Simulation summary

ordered SnNi₂Se₀.₅S₂.₅ (Cm) by rev-vdW-DF2 (remark: doubtful: it includes the strain energy of another functional's geometry) -> E_f -0.5 eV per atom
CaScPt2Al (I-4m2) by HSE06 (remark: doubtful: it includes the strain energy of another functional's geometry) -> E_f -1.1 eV per atom
TiPtNiZn (I4̄m2) by HSE06 (remark: doubtful: it includes the strain energy of another functional's geometry) -> E_f -0.7 eV per atom
Hf2ZrNi (P4/mmm) by mBEEF (remark: doubtful: it includes the strain energy of another functional's geometry) -> E_f -0.2 eV per atom
ordered Ba₀.₅Sr₀.₅Au₂ (Immm) by BEEF-vdW (remark: doubtful: it includes the strain energy of another functional's geometry) -> E_f -0.8 eV per atom
ScZrTiAl (P4/nmm) by r²SCAN+SOC -> E_f -0.2 eV per atom
Y2Se3 (R-3c) by MACE-MPA-0 (machine-learned potential) -> E_f -1.9 eV per atom
Ga₄BAs₃Sb₂ (R3m) by HSE06 (remark: doubtful: it includes the strain energy of another functional's geometry) -> E_f -0.2 eV per atom
CdHg₂S₂Se (Cmc2₁) by PET-MAD-S 1.6 (machine-learned potential) -> E_f -0.4 eV per atom
IrNiCuAl₂Ga (I4mm) by SevenNet-0 (machine-learned potential) (remark: doubtful: it relaxed to a cell whose proportions differ from the given one's by over 8%) -> E_f -0.5 eV per atom
Ru6Cu2IrCo6 (Cm) by HSE06 (remark: not the ground state; doubtful: it includes the strain energy of another functional's geometry) -> E_f 0.2 eV per atom
MgCu3O4 (Cmmm) by LDA (remark: doubtful: it includes the strain energy of another functional's geometry) -> E_f -1.2 eV per atom
Ca₄InSb (P4/mmm) by MS-PBEl (remark: doubtful: it includes the strain energy of another functional's geometry) -> E_f -0.6 eV per atom
CrAlSe₃ (P2₁/m) by SevenNet-0 (machine-learned potential) (remark: doubtful: it includes the strain energy of another functional's geometry) -> E_f -0.7 eV per atom
TlAsP2Se6 (P21) by r²SCAN -> E_f -0.2 eV per atom
Hf₃S₃Se₂Te (Cm), freestanding sheet, 1L by PET-OMAD-S (machine-learned potential) (remark: doubtful: it includes the strain energy of another functional's geometry) -> E_f -1.4 eV per atom